Fe3Si [I4/mmm] was studied in r²SCAN, where its electric field gradient V_zz at Si equals 0.01 ×10²¹ V/m².

LiIrB [Fddd] was studied in r²SCAN, where its ⟨ε_2^inter⟩ (800–2500 nm) equals 15.

BaPtAsO₆ [P312] was studied in r²SCAN, where its normalized volume derivative of the magnetic moment, (V/M)(dM/dV) equals 0.04 and its modulus of hydrostatic compression equals 103 GPa.

Within r²SCAN, Sc2SiTe [R-3m] is found to have a N(E_F) including spin-orbit coupling of 0.15 per eV per atom.

HfZr5Co6 [Immm] was studied in r²SCAN, where its number of electrons in occupied 5d states per Hf atom equals 3.1, its centre of gravity of the occupied Hf 5d states with respect to the Fermi energy equals -2.49 eV, its number of electrons in occupied 4d states per Zr atom equals 3.2, its centre of gravity of the occupied Zr 4d states with respect to the Fermi energy equals -2.44 eV, its number of electrons in occupied 3d states per Co atom equals 7.7 and its centre of gravity of the occupied Co 3d states with respect to the Fermi energy equals -2.47 eV.

Sr₈Ga₁₆S₃₁ [P1] was studied in r²SCAN shifted to the HSE06 gap, where its long-wavelength refractive index equals 2.25, its ε_∞ equals 5.06, its refractive index at a wavelength of 589 nm equals 2.36, its double refraction at long wavelengths equals 0.158, its refractive-index anisotropy at 589 nm equals 0.213 and its Abbe number V_d equals 12.

Within r²SCAN+rVV10, FrTl₄Cl₅ [Immm] is found to have a calculated lowest direct bandgap of 3.09 eV, a calculated E_gap with SO coupling of 2.80 eV and a calculated smallest direct gap including spin–orbit coupling (SOC) of 2.85 eV.

Within r²SCAN, Rh₃Ir₂Pd [P4/mmm] is found to have a real relative permittivity (n² − k²) at 633 nm of -34 and an absorptive part ε_2 of the complex permittivity for 633 nm light of 34.

Sr₂Cu₂Al [C2/c] was studied in r²SCAN, where its lightness (L*) equals 85, its a* equals -1, its b* (CIELAB color) equals 6 and its CIELAB chroma C* equals 6.

RhPtGa4 [I41/amd] was studied in r²SCAN, where its average Bader volume per Rh atom equals 20.5 Å3, its average Bader volume per Pt atom equals 23.8 Å3 and its average Bader volume per Ga atom equals 14.5 Å3.

CuCrRhSe4 [Imma] was studied in r²SCAN, where its number of electrons in occupied 4p states per Se atom equals 4.5 and its centre of gravity of the occupied Se 4p states with respect to the Fermi energy equals -3.37 eV.

TlSnF₇ [P2₁/c] was studied in HSE06, where its calculated lowest direct bandgap equals 4.19 eV, its calculated E_gap with SO coupling equals 4.17 eV and its calculated smallest direct gap including spin–orbit coupling (SOC) equals 4.17 eV.

Sc₆InGa [P4/mmm] was studied in r²SCAN, where its atomic volume equals 22.1 A^3/atom.

Within r²SCAN, La₂Au₆In [P3̄m1] is found to have an ε_2 at 0.5 eV excluding the intraband (Drude) term of 108, an ε_2 at 0.75 eV excluding the intraband (Drude) term of 52, an ε_2 at 1 eV excluding the intraband (Drude) term of 38, an ε_2 at 1.25 eV excluding the intraband (Drude) term of 26, an ε_2 at 1.5 eV excluding the intraband (Drude) term of 21 and an ε_2 at 2 eV excluding the intraband (Drude) term of 17.

Ba2Ge5Si3O18 [P-6] was studied in r²SCAN, where its calculated lowest direct bandgap equals 4.34 eV.

Within r²SCAN, Cs₂YbP₂O₇ [Cm] is found to have a m_e* (DOS) of 0.48 m₀, a N_C (300 K) of 8.3e+18 per cm³, an energy difference between the first and second conduction bands of 1.11 eV and an energy spacing of the two uppermost valence bands of 0.00 eV.